DFT results

Formula  System  Method  Remark  Work function φ [eV]
ScTiSi  film with its surfaces parallel to the (001) planes, ~7 Å thick, indexed on the ordered crystal's axes, outermost Sc replaced by Zr  LDA  doubtful  3.49